r2SCAN meta-GGA run on sphalerite-type cadmium(II) telluride, interstitial F diffusion, path: the lowest for long-range travel, charge -1 (remark: not checked against measurements) finished: migration energy Em at ΔV/V0 = -1.5% (hydrostatic) = 0.956 eV, migration energy Em at ΔV/V0 = +1.5% (hydrostatic) = 0.980 eV, migration energy at -2% biaxial strain in the (001) plane for the most favorable orientation = 0.902 eV, migration energy at +2% biaxial strain in the (001) plane for the most favorable orientation = 0.904 eV, diffusion barrier for the most favourable orientation under uniaxial [110] loading, strain -1% = 0.953 eV, diffusion barrier for the most favourable orientation under uniaxial [110] loading, strain +1% = 0.928 eV
r2SCAN meta-GGA run on theta-aluminum(III) oxide in C2/m, interstitial Zr diffusion, path: the lowest for long-range travel along one line, charge +2 (remark: a rival form or path lies close; a doubtful electronic state; not checked against measurements) finished: migration energy Em at ΔV/V0 = -1.5% (hydrostatic) = 1.707 eV, migration energy Em at ΔV/V0 = +1.5% (hydrostatic) = 1.780 eV, migration energy at -2% biaxial strain in the (001) plane = 1.276 eV, migration energy at +2% biaxial strain in the (001) plane = 2.077 eV, migration energy at -1% strain under uniaxial stress along [100] = 1.711 eV, migration energy at +1% strain under uniaxial stress along [100] = 1.767 eV
r2SCAN meta-GGA run on rocksalt magnesium monoxide, interstitial Pd diffusion, path: the lowest for long-range travel, charge 0 (remark: not checked against measurements) finished: migration energy Em at ΔV/V0 = -1.5% (hydrostatic) = 0.384 eV, migration energy Em at ΔV/V0 = +1.5% (hydrostatic) = 0.367 eV, migration energy at -2% biaxial strain in the (001) plane for the most favorable orientation = 0.355 eV, migration energy at +2% biaxial strain in the (001) plane for the most favorable orientation = 0.560 eV, diffusion barrier for the most favourable orientation under uniaxial [110] loading, strain -1% = 0.365 eV, diffusion barrier for the most favourable orientation under uniaxial [110] loading, strain +1% = 0.488 eV
r2SCAN meta-GGA run on zircon (ZrSiO4), interstitial Mn diffusion, path: the lowest for long-range travel along one line, charge +3 (remark: the supercell may bias an open shell's anisotropy; not checked against measurements) finished: migration energy Em at ΔV/V0 = -1.5% (hydrostatic) = 0.721 eV, migration energy Em at ΔV/V0 = +1.5% (hydrostatic) = 0.684 eV, migration energy at -2% biaxial strain in the (001) plane = 0.799 eV, migration energy at +2% biaxial strain in the (001) plane = 0.609 eV, diffusion barrier for the most favourable orientation under uniaxial [100] loading, strain -1% = 0.760 eV, diffusion barrier for the most favourable orientation under uniaxial [100] loading, strain +1% = 0.714 eV
r2SCAN meta-GGA run on α-quartz GeO2 in P3121, Pd migration by the interstitial mechanism, path: the lowest for long-range travel along one line, charge 0 (remark: a rival form or path lies close; not checked against measurements) finished: migration energy Em at ΔV/V0 = -1.5% (hydrostatic) = 0.443 eV, migration energy Em at ΔV/V0 = +1.5% (hydrostatic) = 0.433 eV, migration energy at -2% biaxial strain in the (001) plane = 0.467 eV, migration energy at +2% biaxial strain in the (001) plane = 0.411 eV, diffusion barrier for the most favourable orientation under uniaxial [100] loading, strain -1% = 0.431 eV, diffusion barrier for the most favourable orientation under uniaxial [100] loading, strain +1% = 0.405 eV
r2SCAN meta-GGA run on wurtzite beryllium monoxide, interstitial Br diffusion, path: the lowest for long-range travel within one plane, charge +1 (remark: a rival form or path lies close; not checked against measurements) finished: migration energy Em at ΔV/V0 = -1.5% (hydrostatic) = 2.107 eV, migration energy Em at ΔV/V0 = +1.5% (hydrostatic) = 2.135 eV, migration energy at -2% biaxial strain in the (001) plane = 2.157 eV, migration energy at +2% biaxial strain in the (001) plane = 2.091 eV, diffusion barrier for the most favourable orientation under uniaxial [100] loading, strain -1% = 2.170 eV, diffusion barrier for the most favourable orientation under uniaxial [100] loading, strain +1% = 2.099 eV
r2SCAN meta-GGA run on zinc-blende GaAs in F-43m, Br migration by the interstitial mechanism, path: the lowest for long-range travel, charge +1 (remark: this method missed its lab check) finished: migration energy Em at ΔV/V0 = -1.5% (hydrostatic) = 1.127 eV, migration energy Em at ΔV/V0 = +1.5% (hydrostatic) = 1.062 eV, migration energy at -2% biaxial strain in the (001) plane for the most favorable orientation = 0.975 eV, migration energy at +2% biaxial strain in the (001) plane for the most favorable orientation = 0.975 eV, diffusion barrier for the most favourable orientation under uniaxial [110] loading, strain -1% = 1.130 eV, diffusion barrier for the most favourable orientation under uniaxial [110] loading, strain +1% = 1.124 eV
r2SCAN meta-GGA run on tetragonal hafnium(IV) silicate in I41/amd, interstitial Ru diffusion, path: the lowest for long-range travel along one line, charge +1 (remark: a change of spin could lower the barrier; the supercell may bias an open shell's anisotropy; not checked against measurements) finished: migration energy Em at ΔV/V0 = -1.5% (hydrostatic) = 1.400 eV, migration energy Em at ΔV/V0 = +1.5% (hydrostatic) = 1.306 eV, migration energy at -2% biaxial strain in the (001) plane = 1.530 eV, migration energy at +2% biaxial strain in the (001) plane = 1.129 eV, diffusion barrier for the most favourable orientation under uniaxial [100] loading, strain -1% = 1.430 eV, diffusion barrier for the most favourable orientation under uniaxial [100] loading, strain +1% = 1.335 eV